Crystal, Space group, System, Functional, Net spin moment of the cell [μB], Largest spin moment on one atom [μB]
Sr6Ga5N, R-3c, "Fe substituting for Ga (3-fold site), 1 in 10", HSEsol, 1.579, 3.047